W₂Si (P3̄m1); r2SCAN; electronic density of states near the Fermi level (within about 0.2 eV) 0.612 states/eV per atom; Fermi velocity averaged over the Fermi surface 6.469 10⁵ m/s; Drude ħω_p (rms average over x, y and z) 7.482 eV; ω_p (basal plane) 7.002 eV; Drude plasma frequency for light polarized along c 8.359 eV; ρ × λ (directional average) 6.577 10⁻¹⁶ Ω m²
MnScAsO (P4/nmm), +1% isotropic strain within the (001) plane; optB88-vdW; electronic density of states near the Fermi level (within about 0.2 eV) 0.388 states/eV per atom; spin polarization around the Fermi energy -43.50 %; highest spin moment of any atom 1.762 Bohr magnetons; E(ε) − E(0) 2.026 meV/atom; average in-plane normal stress (+ tensile, − compressive) 1.952 GPa
Al₂ZnCuAu₂Ti₂ (P4̄m2), in the unit cell of Sc₂Au₂CuZnAl₂; r2SCAN; electronic density of states near the Fermi level (within about 0.2 eV) 0.571 states/eV per atom
MoW₄Ta₂ (R3̄m), uniaxially strained by +1.6% along [0001]; HSE06; electronic density of states near the Fermi level (within about 0.2 eV) 0.273 states/eV per atom; E(ε) − E(0) 3.546 meV/atom; σ_uniaxial (tensile > 0) 3.993 GPa
LaAuNiZn (R3m); r2SCAN+SOC; electronic density of states near the Fermi level (within about 0.2 eV) 0.550 states/eV per atom; Fermi velocity averaged over the Fermi surface 4.760 10⁵ m/s
Zn₃V (Cmcm); PBEsol; electronic density of states near the Fermi level (within about 0.2 eV) 0.590 states/eV per atom; spin polarization around the Fermi energy -18.12 %; highest spin moment of any atom 0.615 Bohr magnetons; total energy with respect to the Pm3̄m structure 110.0 meV/atom
ZnAg₂ (I4/mmm), -1.2% isotropic strain within the (100) plane; LAK; electronic density of states near the Fermi level (within about 0.2 eV) 0.268 states/eV per atom; Fermi velocity averaged over the Fermi surface 11.95 10⁵ m/s
YAgMgCa (F4̄3m), uniaxially strained by +1.2% along [110]; r2SCAN; electronic density of states near the Fermi level (within about 0.2 eV) 0.742 states/eV per atom; Fermi velocity averaged over the Fermi surface 4.513 10⁵ m/s; E(ε) − E(0) 0.648 meV/atom; σ_uniaxial (tensile > 0) 0.653 GPa
Al₃GaGd (I4mm); HSE03; electronic density of states near the Fermi level (within about 0.2 eV) 0.434 states/eV per atom; spin polarization around the Fermi energy 2.80 %; highest spin moment of any atom 7.185 Bohr magnetons
GdSnS (P4/nmm); r2SCAN; electronic density of states near the Fermi level (within about 0.2 eV) 0.383 states/eV per atom; spin polarization around the Fermi energy -12.41 %; highest spin moment of any atom 7.017 Bohr magnetons
LaCuSi (P63/mmc), -3% uniaxial strain along [11-20]; r2SCAN; electronic density of states near the Fermi level (within about 0.2 eV) 0.535 states/eV per atom; E(ε) − E(0) 8.477 meV/atom; σ_uniaxial (tensile > 0) -3.672 GPa
TaO (R-3m); r2SCAN; electronic density of states near the Fermi level (within about 0.2 eV) 0.403 states/eV per atom; Fermi velocity averaged over the Fermi surface 8.196 10⁵ m/s
PdTi₂N (R3̄m); TM; electronic density of states near the Fermi level (within about 0.2 eV) 0.582 states/eV per atom; Fermi velocity averaged over the Fermi surface 3.200 10⁵ m/s
HgRh₂Nb (I4/mmm), -2% isotropic strain within the (001) plane; PBEsol; electronic density of states near the Fermi level (within about 0.2 eV) 0.423 states/eV per atom; Fermi velocity averaged over the Fermi surface 5.850 10⁵ m/s; E(ε) − E(0) 9.772 meV/atom; average in-plane normal stress (+ tensile, − compressive) -5.164 GPa
ZnRhV (P4/nmm), -1% isotropic strain within the (001) plane; LDA (VWN) (remark: doubtful: the average over energy may be far from the value at the Fermi level itself, and can even change the other way); electronic density of states near the Fermi level (within about 0.2 eV) 0.678 states/eV per atom
Zn₃Pt₂Sc (P6/mmm), (0001) in-plane biaxial strain of +1%, no out-of-plane cell relaxation; N12; electronic density of states near the Fermi level (within about 0.2 eV) 0.584 states/eV per atom; E(ε) − E(0) 2.483 meV/atom; average in-plane normal stress (+ tensile, − compressive) 2.803 GPa